Calculated properties

| compound | space group | system | functional | remark | result |
|---|---|---|---|---|---|
| monoclinic ZrO2(-111) hydroxylated to 4.5 bridging OH/nm² | - | reaction O-Ti(OiPr)3* + H2O → O-Ti(OH)(OiPr)2* + iPrOH (co-reactant's ligand exchange; following O-H* + Ti(OiPr)4 → O-Ti(OiPr)3* + iPrOH; the grafted Ti is bonded to two O of the surface), 1.33 nm² supercell | transition-state theory on r²SCAN+rVV10 | this method missed its lab check on barriers; the products lie above the transition state | base-10 log of the elementary-step rate constant, in s⁻¹, from the adsorbed initial state at 300 °C 6.0; base-10 log of the elementary-step rate constant, in s⁻¹, from the adsorbed initial state at 400 °C 6.8 |
| Σ5 (310)[001] symmetric tilt coincidence-site-lattice boundary in CsCl-type RhAl with Co occupying the Al site | - | Al-site substitution at the loosest site, GB area per solute 0.84 nm² | r2SCAN | not checked against measurements | E_seg vs. substitutional solute in bulk RhAl (E_seg < 0: segregation favored) 0.09 eV |
| ZrO2:In (Pca2₁, 6.25% cation-site substitution, 1.56% of O sites vacant for charge balance) | - | film constrained in plane to the (001) net of the polar phase, biaxially strained by +2%, own lowest-energy orientation, alloy modeled by one Zr30In2O63 SQS | r2SCAN | not checked against measurements | energy relative to the polar o-phase (Pca2_1) film -12.9 meV per formula unit |
| α-quartz SiO2(10-10) with 7.6 vicinal silanols per nm² | - | C atom (bonded to 3 H and Ga; one of 3 alike) of intact adsorbed GaMe3, coverage 0.76 per nm² | PBEsol ΔSCF on r²SCAN+rVV10 geometries | not checked against measurements | ΔEB(C 1s) relative to gas-phase TMGa (C bound to 3 H and Ga) -0.66 eV |
| Co | Fm-3m, cubic | substitutional-interstitial Ru-O pair (Ru on the Co site), supercell size: 108 sites | PBEsol on rescaled r²SCAN geometries | not checked against measurements | binding energy of the lowest-energy configuration found (positive = attractive) -0.002 eV |
| H diffusion along the coincidence-site-lattice interface between Ir(111) and O-terminated α-quartz SiO2(0001) | - | 13:4 supercell match, relative rotation 13.9°, with the strain (-0.4% and -0.4%) applied to SiO2 | r2SCAN | this method missed its lab check; an idealized interface | activation energy Q for diffusion parallel to [-101], incl. any defect formation 0.77 eV; activation energy Q for diffusion parallel to [1-21], incl. any defect formation 0.77 eV; activation energy in the easiest direction minus the bulk value 0.47 eV; Qgb,min − Q_bulk + E_seg -1.90 eV |
| Ga on Hf's site near the interface of amorphous HfO2 on amorphous InGaZn4O7 | - | 1.2 Å into the amorphous HfO2 from interface 2, at a site bonded to 6 O | HSE06 | one site in one model; a metastable level; involves a charge at which the stack's own anions bond to each other; this method missed its lab check | Fermi level above the amorphous InGaZn4O7 VBM at which charge states +1 and 0 have equal formation energy 1.54 eV; thermodynamic transition level (+1/0), energy below the conduction band minimum of amorphous InGaZn4O7 0.93 eV; Fermi level above the amorphous HfO2 VBM at which charge states +1 and 0 have equal formation energy 1.52 eV; thermodynamic transition level (+1/0), energy below the conduction band minimum of amorphous HfO2 4.03 eV |
| oxygen vacancy near the GeO2/Ge(001) interface | - | at a depth of 2.7 Å in amorphous GeO2 from interface 1, 2-fold coordinated by Ge | TASK | one site in one model; one charge is only metastable; includes a wider rearrangement of the stack; the carrier is trapped on other atoms nearby; its rebonding leaves an atom further out short of a bond; a charge may be bound only by the small cell; the same calculation in HSE06 missed its lab check | 0/-1 trap level above the germanium valence band edge 0.90 eV |
| polar Pca2₁ ZrO2 with cation-site fractions of 3.12% Sr and 6.25% Nb | - | 0 GPa, one Zr29Nb2SrO64 quasirandom supercell, spatially uniform +P to −P switching, tetragonal pathway | r²SCAN+rVV10 | - | saddle-point volume per cation site 34.22 Å3; calculated bandgap (at the transition state) 3.72 eV |
| wurtzite AlN | P63mc | Zn on Al's site next to Zn on Al's site, charge -1, spin 1/2, about Cs symmetry, nucleus: Al with 4 N at 1.86 to 1.90 Å, 1.86 Å from the atom with the most spin, mean of 2 alike | r²SCAN on HSE06 geometries | - | ²⁷Al nuclear quadrupole coupling constant (NQCC) 2.98 MHz; Voronoi spin population of the atom -0.002 electrons |
| rhombohedral perovskite LaAlO3 | - | N substituting for O paired with N substituting for O, charge +1, C1 symmetry, local vibrational mode: the only one found about its light atoms, mainly a stretch of N-N | HSE06 at r²SCAN's lattice | its lab check passed, but had no case like this | harmonic frequency ω 1107 1/cm |
| (0001) surface of ruthenium with every fcc hollow occupied by one hydrogen atom | - | surface Ru atom (bonded to 3 H and 9 Ru, and to Ga of the adsorbate; 0.1 Å above the adsorbate-free surface's top heavy atom) beside intact adsorbed GaCl3, surface coverage 0.99 nm⁻² | r²SCAN+rVV10 | - | Ru-H bond distance 1.77 Å; length of the shortest ruthenium–ruthenium bond 2.69 Å; length of the longest ruthenium–ruthenium bond 2.72 Å; substrate–adsorbate bond distance d(Ru–Ga) 2.74 Å |
| WO2Cl2 adsorbed on Si-terminated tetragonal WSi2(112) precovered with 8.0 Cl per nm² | - | 1.24 nm² cell | optB88-vdW//rev-vdW-DF2 | the same calculation in rev-vdW-DF2 missed its lab check on clean surfaces; the surface itself rearranges; the layer rearranges into a higher form than its reference, and a lower one may exist; an adsorbed state may be short-lived; the layer has a lower arrangement that the search missed; may include a further rebuilding of the surface | chemisorption or physisorption energy (negative if bound) -0.59 eV |
| ordered In0.125Al0.875N | Cm, monoclinic | Pt substituting for Al, ordered compound, not a random alloy, Wyckoff site 2a, 4 × N at d_avg = 1.91 Å | DD-RSH-CAM | - | zero-phonon line for hole capture in charge state -1 2.94 eV; relaxation energy for hole capture in charge state -1 0.56 eV; avg. phonon energy (h⁺ capture at q = -1) 75 meV; lower-bound Huang-Rhys factor for capture of a hole by the defect with charge -1 7.5; classical barrier height Eb for nonradiative h⁺ capture at q = -1 2.50 eV; emission peak energy for radiative hole capture in charge state -1 2.37 eV |
| gas-phase dissociative ionization e⁻ + AlMe(dmae) → Al(dmae)⁺ + CH3 + 2 e⁻ | - | dmae: 2-dimethylaminoethoxo | CCSD(T)//ωB97X-D3(BJ) | not checked against measurements | thermochemical threshold at 0 K 8.61 eV |
| N vacancy plus H close to the interface between Si3N4 and a polar face of GaN | - | in the GaN, 1.4 Å away from interface 1 with Si3N4, gallium face (0001) | HSE06 | one site in one model; the passivant doesn't stay bonded at the defect; its depth differs with its charge | net spin polarization N↑ − N↓ in charge state +4 0.00 μB; distance from the H atom to its nearest bonded neighbor, N, in the +4 charge state 1.029 Å; IAO partial charge on H (charge state +4) 0.32 e |